First-principles data

Within rev-vdW-DF2, the reaction Al(C2H5)3Cl* → Al(C2H5)2Cl* + C2H5* on Al/Cu-terminated θ-CuAl2(101) (remark: this method puts whole depositions too far uphill) is found to have a reaction energy (each species adsorbed separately) of -0.80 eV.

the reaction SiH3CH3* → SiH2CH3* + H* on Si-terminated IrSi(011) (axes b < a < c) precovered with 2.5 CH2CHCH2 per nm² (surface cell area 1.57 nm²) was studied in r2SCAN+rVV10//rev-vdW-DF2 (remark: not checked against measurements), where its reaction energy (each species adsorbed separately) equals -2.35 eV.

Si3H8* dissociation to SiH3SiHSiH3* + H* over Si-terminated HfSi(210) (lattice constants b < c < a) was studied in rev-vdW-DF2 (remark: not checked against measurements; an adsorbate has partly split), where its reaction energy (each species adsorbed separately) equals -0.06 eV.

Within rev-vdW-DF2 on r2SCAN+rVV10 geometries, the reaction Ge-S + NH3 → Ge-NH2 + H-S of one molecule with one Ge-S bond in amorphous GeS2 (at one 2.42 Å bond picked for a low product, with the attacked Ge bonded to 2 S, and the leaving S to 2 Ge at an angle of 89° to the bond) (remark: the same calculation in r2SCAN+rVV10 missed its lab check on reaction energies; a learned potential made the glass; other bonds change too; includes a lasting rearrangement of the glass; the search may have missed a lower form) is found to have a reaction energy (from the free gas and the empty glass, negative if favourable) of 0.04 eV.